DFT results

When a P-3m1 hexagonal La2O3 (0001) film, free-standing, 4 cation layers (1 × (3 O → 2 N) per face per 53 Å² cell, 2×2 surface cell, indices w.r.t. the 3.9 × 3.9 × 6.1 Å cell) is calculated with r²SCAN+rVV10 (remark: not checked against measurements), the layer-averaged cation Bader charge (cation layer 1 from the surface, mean of top and bottom) is 1.94 e and the layer-averaged cation Bader charge (cation layer 2 from the surface, mean of top and bottom) is 2.04 e. We ran r²SCAN+rVV10 on a free-standing (101) slab of polar orthorhombic (Pca21) ZrO2 with 8 cation layers (c-axis polarization, NH-for-O substitution on both sides of the slab (3 per side, cell area 37 Å²)) (remark: not checked against measurements; it may have no barrier to the lower form; only metastable) and found that its average cation Bader charge in cation layer 1 (counted from the positive polar surface) is 2.50 e, its average cation Bader charge in cation layer 2 (counted from the positive polar surface) is 2.60 e, its average cation Bader charge in cation layer 3 (counted from the positive polar surface) is 2.66 e, its average cation Bader charge in cation layer 4 (counted from the positive polar surface) is 2.68 e, its average cation Bader charge in cation layer 5 (counted from the positive polar surface) is 2.68 e and its average cation Bader charge in cation layer 6 (counted from the positive polar surface) is 2.68 e.